Simulation summary

Formula  Symmetry  System  Functional  Remark  Result
SrMn2As2  P-3m1  -  PBEsol  not the ground state  lowest ω_opt(Γ) (< 0 if imaginary) 95.93 cm^-1
AlB2  P6/mmm, hexagonal  +1% strain applied along the [0001] axis  rSCAN  -  DOS near E_F (about ±0.2 eV) 0.118 states/eV per atom
AgAlB4  Immm  -  PBEsol+D3  -  average volume per atom 9.2 Å³ per atom
NbSnS2Se2  P-3m1, trigonal  +1.2% isotropic strain within the (0001) plane  HSE06+D3(BJ)  -  DOS near E_F (about ±0.2 eV) 0.301 states/eV per atom; strain energy per atom 3.376 meV atom⁻¹; average of the two in-plane principal stresses (tension taken as positive) 2.113 GPa
BaPdAu2  R-3m  -  r2SCAN+SOC  -  DOS near E_F (about ±0.2 eV) 0.504 states/eV per atom; average band velocity magnitude at E_F 5.898 10⁵ m/s
BeCdGeO4  I-4, tetragonal  -  SCAN0  -  calculated electronic band gap 5.40 eV
GaB4As4Sb  Imm2, orthorhombic  -  r2SCAN+SOC  -  average volume per atom 16.2 Å³ per atom
CeSnO4  P4/nmm, tetragonal  superlattice with a 2 + 2 repeat  mTASK  -  effective mass of electrons 0.44 m0
InNiF6  R-3, rhombohedral  +1.5% strain applied along the [0001] axis  r2SCAN  -  highest spin magnetic moment among all atomic sites 2.247 μ_B; strain energy per atom 0.565 meV atom⁻¹; σ_uniaxial (tensile > 0) 0.972 GPa
BaBe2PAs  I4mm, tetragonal  -  r2SCAN  -  calculated electronic band gap 0.40 eV
cristobalite-type BAsO4  -  +1.2% isotropic strain within the (110) plane  GW (G₀W₀@r2SCAN)  -  calculated electronic band gap 7.97 eV
LiCaYF6  P3, trigonal  -  HISS  -  calculated electronic band gap 11.61 eV